Simulation summary

| Crystal | Case | Functional | Remark | O 1s BE shift (initial state only) vs. mean O BE of the defect-free film [eV] | Initial-state O 1s core-level binding energy shift relative to the same atom in the defect-free structure [eV] |
|---|---|---|---|---|---|
| amorphous InGaZnO4 quenched at 3 K/ps | O atom (bonded to 1 In, 1 Ga and 2 Zn; 2.92 Å from the defect) at interstitial H (charge -1; as a hydroxyl; nearest metals Ga at 2.4 Å, Ga at 2.4 Å, Zn at 2.5 Å, In at 3.1 Å and In at 3.2 Å) | r2SCAN | not checked against measurements; a learned potential made the glass; metals trap two of the electrons, and in HSE06 such forms are almost never as stable as charge +1; includes a lasting rearrangement of the glass; without the cell's charged background, about 0.2 eV higher per unit of positive charge; with the core hole its sign may differ | 0.54 | 0.30 |
| In-Zn-O in the amorphous phase (In:Zn at. ratio 1:3) | O atom (bonded to 2 In and 2 Zn; 3.34 Å from the defect) at an O vacancy (charge 0; the missing O was bonded to 3 In and 1 Zn; nearest metals In at 2.0 Å, In at 2.0 Å, In at 2.7 Å, Zn at 2.7 Å and Zn at 2.9 Å) | r2SCAN | not checked against measurements; a learned potential made the glass; it may ionize in a larger cell; with the core hole its sign may differ | 0.42 | -0.04 |
| Ga2O3 in the amorphous phase | O atom (bonded to 4 Ga; 2.88 Å from the defect) at an O vacancy holding two H (charge +2; as one H on metal and a hydroxyl; the missing O was bonded to 3 Ga; nearest metals Ga at 1.8 Å, Ga at 1.9 Å, Ga at 2.4 Å, Ga at 3.1 Å and Ga at 3.5 Å) | r2SCAN | not checked against measurements; a learned potential made the glass; without the cell's charged background, about 0.2 eV higher per unit of positive charge; with the core hole its sign may differ | 0.82 | 0.02 |
| amorphous In-Ga-Zn oxide (In:Ga:Zn = 4:2:3) | O atom (bonded to 2 In and 2 Zn; 3.10 Å from the defect) at an O vacancy (charge 0; the missing O was bonded to 2 In and 1 Ga; nearest metals Ga at 1.4 Å, In at 1.8 Å, In at 2.3 Å, Zn at 2.7 Å and Zn at 3.4 Å) | r2SCAN | not checked against measurements; a learned potential made the glass; with the core hole its sign may differ | -0.19 | 0.15 |
| amorphous In-Ga-Zn-O (In:Ga:Zn = 1:4:1) | O atom (bonded to 2 In and 1 Ga; to 2 In and 2 Ga without the defect; 2.75 Å from the defect) at interstitial H (charge -1; as H on metal; nearest metals Ga at 1.6 Å, Ga at 2.9 Å, Ga at 3.1 Å, In at 3.2 Å and In at 3.2 Å) | r2SCAN | not checked against measurements; a learned potential made the glass; usually not the lowest form at this charge; includes a lasting rearrangement of the glass; without the cell's charged background, about 0.2 eV higher per unit of positive charge; with the core hole its sign may differ | -0.14 | -0.49 |
| amorphous In-Ga-Zn-O (In:Ga:Zn = 1:2:1) | O atom (bonded to 1 Ga and 2 Zn; 3.43 Å from the defect) at an O vacancy (charge 0; the missing O was bonded to 1 Ga and 3 Zn; nearest metals Zn at 1.5 Å, Zn at 1.6 Å, Zn at 1.6 Å, Ga at 2.7 Å and In at 3.5 Å) | r2SCAN | not checked against measurements; a learned potential made the glass; with the core hole its sign may differ | -0.67 | -0.04 |
| amorphous In-Ga-Zn-O (In:Ga:Zn = 4:1:1) | O atom (bonded to 3 In; 3.14 Å from the defect) at interstitial H (charge -1; as a hydroxyl; nearest metals Ga at 2.5 Å, Zn at 2.7 Å, In at 2.7 Å, Zn at 3.1 Å and In at 3.2 Å) | r2SCAN | not checked against measurements; a learned potential made the glass; it may ionize in a larger cell; metals trap two of the electrons, and in HSE06 such forms are almost never as stable as charge +1; without the cell's charged background, about 0.2 eV higher per unit of positive charge; with the core hole its sign may differ | -0.15 | 0.05 |
| amorphous In-Ga oxide (In:Ga = 1:1) | O atom (bonded to 1 In and 2 Ga; to 2 In and 2 Ga without the defect; 2.27 Å from the defect) at an O vacancy (charge +2; the missing O was bonded to 1 In and 2 Ga; nearest metals Ga at 1.8 Å, In at 2.3 Å, Ga at 2.7 Å, Ga at 2.8 Å and In at 3.2 Å) | r2SCAN | not checked against measurements; a learned potential made the glass; includes a lasting rearrangement of the glass; without the cell's charged background, about 0.2 eV higher per unit of positive charge; with the core hole its sign may differ | 0.21 | 0.07 |
| In-Ga-O in the amorphous phase (In:Ga at. ratio 3:1) | O atom (bonded to 2 In and 2 Ga; 3.39 Å from the defect) at interstitial H (charge +1; as a hydroxyl; nearest metals Ga at 2.4 Å, In at 2.5 Å, Ga at 2.5 Å, In at 2.5 Å and In at 2.6 Å) | r2SCAN | not checked against measurements; a learned potential made the glass; the structure isn't a minimum in HSE06; without the cell's charged background, about 0.2 eV higher per unit of positive charge; with the core hole its sign may differ | 0.14 | 0.38 |
| amorphous In-Ga-Zn-O (In:Ga:Zn = 2:1:2) | O atom (bonded to 2 In and 1 Zn; to 1 In and 3 Zn without the defect; 3.82 Å from the defect) at interstitial H (charge -1; as a hydroxyl; nearest metals Zn at 2.4 Å, In at 2.5 Å, Zn at 2.7 Å, Zn at 2.7 Å and In at 2.9 Å) | r2SCAN | not checked against measurements; a learned potential made the glass; metals trap two of the electrons, and in HSE06 such forms are almost never as stable as charge +1; includes a lasting rearrangement of the glass; without the cell's charged background, about 0.2 eV higher per unit of positive charge; with the core hole its sign may differ | -0.84 | -0.76 |
| amorphous In-Ga-Zn-O (In:Ga:Zn = 1:1:2) | O atom (bonded to 2 In and 1 Ga; 3.30 Å from the defect) at interstitial H (charge -1; as a hydroxyl; nearest metals Ga at 2.5 Å, Zn at 2.8 Å, In at 2.9 Å, Ga at 3.0 Å and Zn at 3.3 Å) | r2SCAN | not checked against measurements; a learned potential made the glass; metals trap two of the electrons, and in HSE06 such forms are almost never as stable as charge +1; includes a lasting rearrangement of the glass; without the cell's charged background, about 0.2 eV higher per unit of positive charge; with the core hole its sign may differ | -0.23 | -0.11 |
| amorphous In-Ga-Zn-O (In:Ga:Zn = 3:1:2) | O atom (bonded to 4 In; 2.83 Å from the defect) at an O vacancy holding one H (charge +1; as H on metal; the missing O was bonded to 4 In; nearest metals In at 2.1 Å, In at 2.3 Å, In at 2.3 Å, In at 2.5 Å and Ga at 3.5 Å) | r2SCAN | not checked against measurements; a learned potential made the glass; without the cell's charged background, about 0.2 eV higher per unit of positive charge; with the core hole its sign may differ | 0.13 | 0.30 |
| amorphous In-Ga-Zn-O (In:Ga:Zn = 2:1:1) | O atom (bonded to 1 In and 2 Zn; 3.66 Å from the defect) at an O vacancy (charge +2; the missing O was bonded to 3 In and 1 Zn; nearest metals In at 2.2 Å, In at 2.6 Å, Zn at 2.7 Å, In at 2.7 Å and In at 3.3 Å) | r2SCAN | not checked against measurements; a learned potential made the glass; includes a lasting rearrangement of the glass; without the cell's charged background, about 0.2 eV higher per unit of positive charge; with the core hole its sign may differ | -0.47 | -0.01 |
| amorphous In-Ga-Zn-O (In:Ga:Zn = 3:1:1) | O atom (bonded to 1 In, 1 Ga and 1 Zn; 1.50 Å from the defect) at interstitial H (charge -1; as a hydroxyl; nearest metals Zn at 2.5 Å, Ga at 2.5 Å, Zn at 2.5 Å, In at 2.6 Å and In at 2.8 Å) | r2SCAN | not checked against measurements; a learned potential made the glass; it may ionize in a larger cell; metals trap two of the electrons, and in HSE06 such forms are almost never as stable as charge +1; includes a lasting rearrangement of the glass; without the cell's charged background, about 0.2 eV higher per unit of positive charge; with the core hole its sign may differ | -0.20 | 0.20 |
| In2O3 in the amorphous phase | O atom (bonded to 4 In; 3.29 Å from the defect) at an O vacancy (charge 0; the missing O was bonded to 3 In; nearest metals In at 1.5 Å, In at 2.0 Å, In at 2.3 Å, In at 3.4 Å and In at 3.6 Å) | r2SCAN | not checked against measurements; a learned potential made the glass; it may ionize in a larger cell; with the core hole its sign may differ | 0.25 | 0.11 |
| amorphous In-Ga-Zn oxide (In:Ga:Zn = 1:1:4) | O atom (bonded to 3 Ga; 3.19 Å from the defect) at an O vacancy (charge 0; the missing O was bonded to 1 In, 1 Ga and 1 Zn; nearest metals Ga at 1.4 Å, Zn at 1.5 Å, In at 2.8 Å, Ga at 3.3 Å and Zn at 3.5 Å) | r2SCAN | not checked against measurements; a learned potential made the glass; with the core hole its sign may differ | 0.34 | -0.33 |
| In-Zn-O in the amorphous phase (In:Zn at. ratio 1:1) | O atom (bonded to 1 In and 3 Zn; 3.02 Å from the defect) at interstitial H (charge -1; as a hydroxyl; nearest metals Zn at 2.5 Å, Zn at 2.5 Å, Zn at 2.6 Å, In at 2.6 Å and In at 2.6 Å) | r2SCAN | not checked against measurements; a learned potential made the glass; metals trap two of the electrons, and in HSE06 such forms are almost never as stable as charge +1; without the cell's charged background, about 0.2 eV higher per unit of positive charge; with the core hole its sign may differ | -0.15 | 0.01 |
| In-Zn-O in the amorphous phase (In:Zn at. ratio 2:1) | O atom (bonded to 2 In and 2 Zn; to 2 In and 1 Zn without the defect; 2.65 Å from the defect) at interstitial H (charge -1; as H on metal; nearest metals In at 1.8 Å, In at 2.1 Å, In at 2.7 Å, Zn at 3.1 Å and Zn at 3.4 Å) | r2SCAN | not checked against measurements; a learned potential made the glass; usually not the lowest form at this charge; without the cell's charged background, about 0.2 eV higher per unit of positive charge; with the core hole its sign may differ | 0.36 | 0.20 |
| amorphous In-Ga-Zn oxide (In:Ga:Zn = 1:3:2) | O atom (bonded to 1 Ga and 3 Zn; to 1 In, 1 Ga and 2 Zn without the defect; 3.82 Å from the defect) at interstitial H (charge +1; as a hydroxyl; nearest metals Ga at 2.5 Å, Zn at 2.7 Å, In at 2.8 Å, Ga at 3.4 Å and Ga at 3.4 Å) | r2SCAN | not checked against measurements; a learned potential made the glass; without the cell's charged background, about 0.2 eV higher per unit of positive charge; with the core hole its sign may differ | 0.13 | 0.34 |
| amorphous In-Ga-Zn-O (In:Ga:Zn = 5:1:3) | O atom (bonded to 4 In; to 3 In without the defect; 2.72 Å from the defect) at interstitial H (charge -1; as H on metal; nearest metals In at 1.9 Å, In at 1.9 Å, In at 2.5 Å, In at 2.8 Å and Zn at 3.3 Å) | r2SCAN | not checked against measurements; a learned potential made the glass; usually not the lowest form at this charge; without the cell's charged background, about 0.2 eV higher per unit of positive charge; with the core hole its sign may differ | -0.49 | -0.10 |
| Ga-Zn-O in the amorphous phase (Ga:Zn at. ratio 1:2) | O atom (bonded to 1 Ga and 2 Zn; 2.85 Å from the defect) at an O vacancy holding two H (charge +2; as one H on metal and a hydroxyl; the missing O was bonded to 2 Ga and 1 Zn; nearest metals Ga at 1.8 Å, Ga at 1.9 Å, Zn at 2.3 Å, Zn at 2.7 Å and Zn at 3.6 Å) | r2SCAN | not checked against measurements; a learned potential made the glass; without the cell's charged background, about 0.2 eV higher per unit of positive charge; with the core hole its sign may differ | 0.17 | 0.29 |